{"compound": "Ru", "space_group": "P6_3/mmc, no. 194", "system": "Si on one Ru site paired with Cl displaced from the center of a second, vacant Ru site, 96-site cell, d_pair = 3.61 Å, site-to-site distance 3.79 Å, 2 host neighbors in common, CN(Cl–Ru) = 3", "method": "DFT-r2SCAN", "minimum Cl-Ru distance [Å]": 2.28, "distance of the chlorine atom from its nominal lattice position [Å]": 0.53}